At the HSE06 hybrid DFT level, CuNbMo2Se6 (Cmc21) shows an average volume per atom of 20.4 Å3/atom.
In experiments on LuVO4 (I41/amd), the band gap is 3.8 eV (single crystal). According to HSE06 hybrid DFT, scheelite-type lutetium orthovanadate (No. 88) has a calculated smallest direct gap of 4.18 eV.
At the r2SCAN meta-GGA level, HfNb4Mo (No. 164) shows a D_calc of 9.89 g/cm³, a formation energy with respect to competing phases of 85 meV per atom, a cohesive energy (E_coh) of 6.25 eV per atom and a N(E_F) of 1.35 per eV per atom.
According to r2SCAN meta-GGA, SrMg3Zn2 (P6/mmm) has an average volume per atom of 23.6 Å3/atom.
At the r2SCAN+rVV10 level, the (01-18) surface plane of PbGeTe2 (No. 160) (remark: may be polar) shows a surface energy per unit area of 0.41 J/m^2.
At the r2SCAN meta-GGA level, Cu3TaTe3Se (No. 160) (temperature: 300) shows a c-axis phonon thermal conductivity κ_ph at room temperature (Boltzmann transport equation, r²SCAN meta-GGA) of 4.22 W/(m·K).
At the HSE06 hybrid DFT level, Bi12TiO20 (I23) shows a ΔE_f of -1.31 eV per atom.
At the DD-r2SCANH level, Mg3BeS4 (No. 160) shows a DD-r²SCANH E_g(min. direct) − E_g(fundamental) of 0.61 eV.
According to r2SCAN+U, Na4NiO3 (Cc) (remark: the magnetic order is undecided) has a net magnetization of 0.00 μB/atom.
At the HSE06 hybrid DFT level, NaGa3(N3)N3 (No. 31) shows a calculated bandgap energy of 3.31 eV.
According to r2SCAN meta-GGA, Pt6AsTe3 (No. 160) has a shear modulus of 27 GPa and an elastic modulus of 71 GPa.
As measured, BeAl2O4 (Pnma) has a thermal conductivity of 0.23 W/(cm K) (olivine, single crystal). At the Boltzmann equation in PET-MAD, on a structure that the potential relaxed and DFT didn't level, beryllium aluminate (No. 62) (temperature: 300) shows a κ_C/(κ_P + κ_C) at room temperature (phonon BTE, ML potential) of 2.72 %, a relative weight of the four-phonon channel in the scattering of phonons that carry heat, from MLIP-based Boltzmann transport at room temperature of 3.8 %, a phonon mean-free-path at a normalised accumulated thermal conductivity of 0.5 at room temperature (Peierls–Boltzmann equation, ML interatomic potential) of 40.7 nm, a κ_ph(300 K) along a from Boltzmann transport with a machine-learned force field of 18.80 W/(m·K), a phononic thermal conductivity κ_ph parallel to the crystallographic b axis at room temperature from the BTE with a machine learning potential (MLP) of 28.47 W/(m·K) and a lattice thermal conductivity κ_L in the c direction at room temperature from the phonon BTE with a machine learning interatomic potential of 30.62 W/(m·K).